Simulation summary

[r2SCAN+rVV10] LaCl3(10-10), top La atom (originally bonded to 8 Cl) carrying 2 PF3, 1.96 nm² cell (remark: a state may be metastable): Bader charge of the La atom = 2.08 e, total net charge on the ligands (Bader) = 0.03 e, displacement of the La atom toward the vacuum = -0.06 angstrom, shortest La–surface bond length = 2.75 angstrom, number of bonds still linking the La atom to the surface = 7